crystal	system	functional	remark	result
SiH3OH* dissociation into SiH3* and OH* on Mo(110)	-	harmonic transition-state theory on rev-vdW-DF2	this method missed its lab check on barriers; it probably has a faster way to split	log10(k_f/s⁻¹) at 200 °C 6.1; log10(k_f/s⁻¹) at 300 °C 7.2; log10(k_f/s⁻¹) at 400 °C 8.0; log10 of the reverse reaction rate per site in s⁻¹ at unit coverages and 300 °C 4.6; common logarithm of the reaction probability per molecule striking the surface from the gas at 300 °C 0.0
C2H2* dissociation to CHC* + H* over the Ru/Si-terminated CsCl-type RuSi(110) slab	-	harmonic transition-state theory on RPBE//rev-vdW-DF2	-	log10(k_f/s⁻¹) at 200 °C 1.7; log10(k_f/s⁻¹) at 300 °C 3.9; log10(k_f/s⁻¹) at 400 °C 5.4; log10 of the reverse reaction rate per site in s⁻¹ at unit coverages and 300 °C 5.7; common logarithm of the reaction probability per molecule striking the surface from the gas at 300 °C -4.3
reaction Ir(chd)* + O* → Ir* + cyclo[CH(O)CHCH2CH2CHCH]* on Ir(211)	chd: 1,3-cyclohexadiene	harmonic transition-state theory on RPBE//rev-vdW-DF2	the barrier may be far too high, as the path may not begin at the reactant's lowest pose	log10 of the site-normalized forward rate constant in s⁻¹ at unit coverages, 200 °C -25.3; log10 of the site-normalized forward rate constant in s⁻¹ at unit coverages, 300 °C -18.5; log10 of the site-normalized forward rate constant in s⁻¹ at unit coverages, 400 °C -13.7; log10 of the reverse reaction rate per site in s⁻¹ at unit coverages and 300 °C -4.8
loss of one F atom from adsorbed SiFI2 to the surface, forming SiI2* and F*, on Si-terminated TiSi2 (C54) (111)	-	harmonic transition-state theory on RPBE//rev-vdW-DF2	-	log10(k_f/s⁻¹) at 200 °C 7.4; log10(k_f/s⁻¹) at 300 °C 8.3; log10(k_f/s⁻¹) at 400 °C 9.0; log10 of the reverse reaction rate per site in s⁻¹ at unit coverages and 300 °C 9.2
dissociation of SiBrI* into SiI* and Br* on Si-terminated hexagonal MoSi2(10-11)	-	harmonic transition-state theory on RPBE//rev-vdW-DF2	the surface itself rearranges	log10(k_f/s⁻¹) at 200 °C 10.7; log10(k_f/s⁻¹) at 300 °C 11.0; log10(k_f/s⁻¹) at 400 °C 11.2; log10 of the reverse reaction rate per site in s⁻¹ at unit coverages and 300 °C 6.7
the reaction CHCHCHCHCCHC* + O* → CCHCHCHCCHC* + OH* on Rh(111)	-	harmonic transition-state theory on optB88-vdW//rev-vdW-DF2	the same calculation in rev-vdW-DF2 missed its lab check on barriers	log10 of the site-normalized forward rate constant in s⁻¹ at unit coverages, 200 °C -1.1; log10 of the site-normalized forward rate constant in s⁻¹ at unit coverages, 300 °C 1.5; log10 of the site-normalized forward rate constant in s⁻¹ at unit coverages, 400 °C 3.3; log10 of the reverse reaction rate per site in s⁻¹ at unit coverages and 300 °C 2.3
RuCl2(CO)3* dissociation into RuCl2(CO)2* and CO* on H-precovered Ru(0001) (9.8 H/nm²)	slab area 1.02 × 10⁻¹⁴ cm² per cell	harmonic transition-state theory on RPBE//rev-vdW-DF2	may be too fast, as any rise to the separated fragments isn't counted	log10(k_f/s⁻¹) at 200 °C 11.2; log10(k_f/s⁻¹) at 300 °C 11.5; log10(k_f/s⁻¹) at 400 °C 11.6; log10 of the reactive sticking coefficient at 300 °C, neglecting site blocking by the layer 0.0
reaction Mo(NH2)(Cp)* → Mo(NH2)* + (Cp)* on Mo/N-terminated β-Mo2N(001)	-	harmonic transition-state theory on optB88-vdW//rev-vdW-DF2	the same calculation in rev-vdW-DF2 missed its lab check on barriers; DFT didn't follow the whole path	log10(k_f/s⁻¹) at 200 °C -0.8; log10(k_f/s⁻¹) at 300 °C 1.7; log10(k_f/s⁻¹) at 400 °C 3.4; log10 of the reverse reaction rate per site in s⁻¹ at unit coverages and 300 °C 8.6
cleavage of hydrogen from surface-bound CH3CN, with CH2CN and H both staying adsorbed, on CoSi2(111) terminated by silicon	-	harmonic transition-state theory on rev-vdW-DF2	this method missed its lab check on barriers	log10(k_f/s⁻¹) at 200 °C -1.2; log10(k_f/s⁻¹) at 300 °C 1.2; log10(k_f/s⁻¹) at 400 °C 3.0; log10 of the reverse reaction rate per site in s⁻¹ at unit coverages and 300 °C 5.2; common logarithm of the reaction probability per molecule striking the surface from the gas at 300 °C -5.5
SiH3CH3* dissociation to CH3* + SiH3* on Mo3Si(110)-Si	-	harmonic transition-state theory on rev-vdW-DF2	this method missed its lab check on barriers	log10(k_f/s⁻¹) at 200 °C 3.2; log10(k_f/s⁻¹) at 300 °C 4.8; log10(k_f/s⁻¹) at 400 °C 5.9; log10 of the reverse reaction rate per site in s⁻¹ at unit coverages and 300 °C 5.3; common logarithm of the reaction probability per molecule striking the surface from the gas at 300 °C -0.2
decomposition of chemisorbed or physisorbed Ti(NH)F2 to surface-bound Ti(NH)F and F on N/Ti-terminated TiN(100)	-	harmonic transition-state theory on optB88-vdW//rev-vdW-DF2	the same calculation in rev-vdW-DF2 missed its lab check on barriers	log10(k_f/s⁻¹) at 200 °C -5.9; log10(k_f/s⁻¹) at 300 °C -2.6; log10(k_f/s⁻¹) at 400 °C -0.4; log10 of the reverse reaction rate per site in s⁻¹ at unit coverages and 300 °C 4.7
reaction CH3N(C)CHCN(CH)CH3* + O* → CH3N(C)CHCN(C)CH3* + OH* on the Co(0001) surface	-	harmonic transition-state theory on rev-vdW-DF2	this method missed its lab check on barriers	log10 of the site-normalized forward rate constant in s⁻¹ at unit coverages, 200 °C 2.9; log10 of the site-normalized forward rate constant in s⁻¹ at unit coverages, 300 °C 4.6; log10 of the site-normalized forward rate constant in s⁻¹ at unit coverages, 400 °C 5.9; log10 of the reverse reaction rate per site in s⁻¹ at unit coverages and 300 °C 4.2
the reaction SiH2I* → SiH2* + I* on Si-terminated NbSi2(10-12)	-	harmonic transition-state theory on r2SCAN+rVV10//rev-vdW-DF2	the same calculation in rev-vdW-DF2 missed its lab check on barriers; a bond is so stretched that an adsorbate may be little more than its pieces; the saddle has no imaginary mode on a rigid slab	log10(k_f/s⁻¹) at 200 °C 12.2; log10(k_f/s⁻¹) at 300 °C 12.2; log10(k_f/s⁻¹) at 400 °C 12.2
elementary step CH3I* + * → CH3* + I* on Cu(111)	-	harmonic transition-state theory on optB88-vdW//rev-vdW-DF2	the same calculation in rev-vdW-DF2 missed its lab check on barriers	log10(k_f/s⁻¹) at 200 °C 6.5; log10(k_f/s⁻¹) at 300 °C 7.6; log10(k_f/s⁻¹) at 400 °C 8.4; log10 of the reverse reaction rate per site in s⁻¹ at unit coverages and 300 °C 0.2; common logarithm of the reaction probability per molecule striking the surface from the gas at 300 °C -2.2
reaction Al(CH3CH(CH2)CH3)3* + TiCpCl3* → Al(CH3CH(CH2)CH3)3Cl* + TiCpCl2* on Al-terminated Al3Ti(110)	-	harmonic transition-state theory on rev-vdW-DF2	this method missed its lab check on barriers; only an estimate, as no saddle converged	log10 of the site-normalized forward rate constant in s⁻¹ at unit coverages, 200 °C 7.3; log10 of the site-normalized forward rate constant in s⁻¹ at unit coverages, 300 °C 8.0; log10 of the site-normalized forward rate constant in s⁻¹ at unit coverages, 400 °C 8.5; log10 of the reverse reaction rate per site in s⁻¹ at unit coverages and 300 °C -0.1
CNH* dissociation into NH* and C* on the Al/Ni-terminated NiAl(110) surface	-	harmonic transition-state theory on optB88-vdW//rev-vdW-DF2	the same calculation in rev-vdW-DF2 missed its lab check on barriers	log10(k_f/s⁻¹) at 200 °C 2.7; log10(k_f/s⁻¹) at 300 °C 4.5; log10(k_f/s⁻¹) at 400 °C 5.8; log10 of the reverse reaction rate per site in s⁻¹ at unit coverages and 300 °C 0.8